{"formula": "metallic rhodium", "sg": "Fm-3m", "case": "P at a vacancy trap site, P at a site neighboring 12 Rh", "xc": "DFT (r2SCAN)", "shortest phosphorus-rhodium distance [angstrom]": 2.67, "distance from P to the nearest ideal Rh lattice site (vacant) [angstrom]": 0.00}